Simulation summary

## Li2Ti7V2O19 [C2/m]
r2SCAN meta-GGA results
magnetization M: 0.07 μB per atom

## Pd12ZnAl3 [P4/mmm]
DFT (PBE) results
remark: doubtful
density of electronic states g(E) within roughly 0.4 eV on either side of the Fermi level: 0.737 states/eV per atom

## HgZnSSe [#156], under an applied pressure of 1 GPa
r2SCAN meta-GGA results
a: 4.063 Å
unit cell dimension c: 6.710 Å
theoretical density: 6.526 g/cm^3
average nearest-neighbour interatomic distance: 2.410 Å
minimum first-shell coordination distance d_min of Hg: 2.548 Å
maximum distance from Hg to its first-shell neighbors: 2.627 Å

## Ti7C3N4 [#160], +1.5% (11-20) biaxial strain, out-of-plane dimension fixed
r2SCAN meta-GGA results
density of electronic states g(E) within roughly 0.4 eV on either side of the Fermi level: 0.322 states/eV per atom
strain energy: 9.132 meV atom⁻¹
average in-plane stress (tensile positive): 9.687 GPa

## L11 PdPt [#166]
EAM (force field) results
volume per atom: 14.7 A^3/atom

## SnS2 [I4/m], -0.75% uniaxial strain along [001]
DFT-LDA results
strain energy: 0.397 meV atom⁻¹
uniaxial stress (+ tensile, − compressive): -0.644 GPa

## Al3InSb4 [#38], +2% uniaxial strain parallel to [001]
DFT (PBE) results
volume per atom: 31.9 A^3/atom

## ZnHg2Te3 [#44]
DFT-LDA results
lowest optical phonon frequency at Γ (imaginary shown as negative): 25.01 cm⁻¹

## AgCu3NiCo3 [#187]
DFT (PBEsol) results
magnetization M: 0.67 μB per atom

## silver indium telluride [#115], [001]–[110] shear strain: +2.4%
PBEsol+D3 results
strain energy: 0.948 meV atom⁻¹
shear component of the stress tensor: 0.393 GPa

## WSeTe [#164], 10% unlike-species pairs, P-3m1 ordering
optB86b-vdW results
remark: doubtful: it includes the strain energy of another functional's geometry
energy relative to the ordered P63mc structure: 5.002 meV atom⁻¹

## zinc-blende copper(I) chloride
GW (G0W0@PBE) results
calculated minimum direct band gap: 1.599 eV
measured: band gap = 3.4 eV (direct)